Computed values

## Ag3Bi3TiSe8 [R-3m, rhombohedral]
r²SCAN+rVV10 results
centroid of the occupied Ti 3d PDOS (E_VBM = 0): -2.85 eV
Se 4p orbital occupancy per atom: 4.7
centroid of the occupied Se 4p PDOS (E_VBM = 0): -3.12 eV

## Ba3Ga2(HPO3)6 [R-3]
DFT-r2SCAN results
single-crystal elastic constant C15: 3.5 GPa

## Ba3TiO5 [I4/mcm, tetragonal]
DFT-r2SCAN results
Ba 5p orbital occupancy per atom: 5.9
centroid of the occupied Ba 5p PDOS (E_VBM = 0): -11.58 eV
Ti 3d orbital occupancy per atom: 2.2
centroid of the occupied Ti 3d PDOS (E_VBM = 0): -3.39 eV
O 2p orbital occupancy per atom: 5.2
centroid of the occupied O 2p PDOS (E_VBM = 0): -2.41 eV

## RbHoSe4 [P4/nbm]
r²SCAN+rVV10 results
remark: 4f levels left out
E above hull: 0.0 meV per atom
crystallographic density Dx: 5.72 g/cc

## Ni6ZnIn [P4/mmm, tetragonal]
DFT-r2SCAN results
volume per atom: 12 A^3/atom

## Tl2TcCl6 [Fm-3m, cubic]
r²SCAN+rVV10 results
separation of the two highest valence bands in the VBM spin channel: 0.00 eV

## Ag2V3TeS6 [Amm2]
DFT-r2SCAN results
average QTAIM charge of Ag: 0.35 e
average QTAIM charge of V: 1.45 e
average QTAIM charge of Te: 0.12 e
average QTAIM charge of S: -0.86 e

## K2CaUSe4 [P2/m, monoclinic]
DFT-HSE06 results
theoretical minimum direct energy gap: 2.51 eV

## Y3Au2Al7 [R-3m, rhombohedral]
DFT-r2SCAN results
Y 4d orbital occupancy per atom: 2.2
EF-referenced center of mass of the occupied Y 4d partial DOS: -2.01 eV
Au 5d orbital occupancy per atom: 9.6
EF-referenced center of mass of the occupied Au 5d partial DOS: -5.80 eV
Al 3p orbital occupancy per atom: 2.3
EF-referenced center of mass of the occupied Al 3p partial DOS: -3.45 eV

## C14H19NO5 [P1, triclinic]
r²SCAN+rVV10 results
rate of change of the band gap with pressure: -30.8 meV/GPa
theoretical band-gap deformation potential dE_g/d ln V: 0.35 eV
theoretical aV (lowest direct gap): 0.21 eV
bulk modulus (K): 11.3 GPa

## YCo4 [I4/mmm, tetragonal]
DFT-r2SCAN results
G-modulus: 53.5 GPa
Young's modulus: 142 GPa
Poisson's ratio: 0.32
crystallographic density Dx: 7.28 g/cc
bulk modulus (K): 134 GPa
A^U: 0.17

## Ta5Al3C [P63/mcm, hexagonal]
DFT-r2SCAN results
average QTAIM charge of Ta: 0.47 e
average QTAIM charge of Al: -0.15 e
average QTAIM charge of C: -1.88 e

## AgGeSbO5 [C2/c, monoclinic]
DFT-r2SCAN results
formation enthalpy: -1.4 eV atom⁻¹

## trirutile lithium hexafluorogermanate
DFT-r2SCAN results
Ge 4s orbital occupancy per atom: 0.5
centroid of the occupied Ge 4s PDOS (E_VBM = 0): -6.61 eV
Ge 4p orbital occupancy per atom: 0.7
centroid of the occupied Ge 4p PDOS (E_VBM = 0): -3.89 eV
F 2p orbital occupancy per atom: 5.6
centroid of the occupied F 2p PDOS (E_VBM = 0): -1.76 eV

## cobaltous sulfide [P63/m, hexagonal]
DFT-r2SCAN results
maximum spin moment within an atomic sphere: 1.46 μ_B

## LiCuUS4 [Imm2, orthorhombic]
DFT-r2SCAN results
mh* (∥ b): 0.98 mₑ
a-axis hole effective mass: 1.8 mₑ
c-axis hole effective mass: 2.5 mₑ

## HAsTeO5 [P21/c, monoclinic]
r²SCAN+rVV10 results
effective mass of electrons: 0.85 mₑ

## Pu(HSO4)2(SO4) [P-1, triclinic]
r²SCAN+U results
μ0M: 0.22 T

## YAgHg2F8 [I422, tetragonal]
DFT-HSE06 results
theoretical minimum direct energy gap: 2.52 eV
theoretical band gap including spin-orbit coupling: 2.41 eV
theoretical smallest same-k valence-to-conduction gap with SOC: 2.42 eV

## TiAgZn4 [P6/mmm, hexagonal]
DFT-r2SCAN results
theoretical bandgap: 0.0 eV

## TiNi12Ge3 [P4/mmm]
DFT-r2SCAN results
CIELAB lightness L*: 84
CIE a*: 2
color parameter b*: 5
CIELAB chroma: 6

## Ac2Ta2O7Cl2 [C2/m, monoclinic]
r²SCAN shifted to the HSE06 gap results
optical absorption edge at 1 μm⁻¹ (direct transitions only): 4.74 eV
theoretical absorption onset energy minus bandgap: 0.31 eV
optical absorption edge at 10 μm⁻¹ (direct transitions only): 5.51 eV
α_dir(589 nm): 0.00 per μm
limiting efficiency of a 0.5-micrometre-thick solar cell based on the direct absorption spectrum: 0.0 %

## La4CoGa12 [Im-3m]
DFT-r2SCAN results
magnetic moment: 0.0 μB/atom

## Sc3NTe3 [P21/c, monoclinic]
DFT-r2SCAN results
mh* (13° from a*): 0.22 mₑ
hole mass 13° off the c-axis: 0.53 mₑ
mh* (∥ b): 1.0 mₑ

## C14H12O2S2 [P-1, triclinic]
r²SCAN+rVV10 results
energy spacing of the two uppermost valence bands: 0.00 eV

## Y2NiGaGe5 [Amm2, orthorhombic]
DFT-r2SCAN results
volume per atom: 19 A^3/atom

## LiAgCl4 [C2/c, monoclinic]
r²SCAN+rVV10 results
formation enthalpy: -1.0 eV atom⁻¹

## Ta3Mn2 [P4/mmm]
DFT-r2SCAN results
ε2 at 3 eV excluding the intraband (Drude) term: 26
ε2 at 5 eV excluding the intraband (Drude) term: 15

## VMoC [P3m1]
DFT-r2SCAN results
V 3d orbital occupancy per atom: 3.8
EF-referenced center of mass of the occupied V 3d partial DOS: -2.57 eV
Mo 4d orbital occupancy per atom: 5.1
EF-referenced center of mass of the occupied Mo 4d partial DOS: -3.24 eV
C 2p orbital occupancy per atom: 3.2
EF-referenced center of mass of the occupied C 2p partial DOS: -5.12 eV

## Zr2IrSi [P21/m, monoclinic]
DFT-r2SCAN results
CIELAB lightness L*: 76
CIE a*: -1
color parameter b*: 7
CIELAB chroma: 7

## η-W3Mn3C
DFT-r2SCAN results
theoretical band gap including spin-orbit coupling: 0.00 eV

## Ca2NiRhN2 [Pmmm, orthorhombic]
DFT-r2SCAN results
C_abs/V of a small sphere in water (400–700 nm): 31 μm²/μm³
C_abs/V of a small sphere in water (700–1350 nm): 6.5 μm²/μm³